According to HSE06, a neutral In-on-Ga antisite (site 1 of 3) in InGa5P6 (R3) (24-atom cell) has a theoretical widest gap near the Fermi level of 2.119 eV and a theoretical gap between filled and empty levels of 2.119 eV.
At the HSE06 level, Mg at the Al position (Mg_Al) (site 3 of 3) in Al3 Ga2 In2 N7 (Cm) (1 in 6) (remark: doubtful) shows a net spin moment of the cell of 0.500 μB and a largest spin moment on one atom of 0.161 μB.